Simulation summary

Within MACE-MPA-0 (machine-learned potential), rhombohedral Ti3Mo3Co7 (R3m) is found to have a formation enthalpy of -0.16 eV/atom.
Within GGA-PBE, Cd-site Ag (site 2 of 2) in monoclinic Cd2SeSO8 (Pm) (1/4 substitution) (remark: doubtful) is found to have a net spin magnetic moment per cell of 0.333 μ_B and a largest single-site spin moment (m_max) of 0.147 μ_B.
Within GGA-PBE, monoclinic SnGe2Si9 (Cm) is found to have a CBM effective mass of 0.28 mₑ.
the zinc-blende GaN(110) surface (F-43m) (9.6 Å thick layer) was studied in HSE06@PBE (remark: doubtful: the step to a band edge, which was taken from another method's bands, may not hold here), where its ionization energy equals 6.65 eV. As measured, GaN (P63mc) has an ionisation energy of 7.5 eV (p-type; sum of electron affinity and band gap).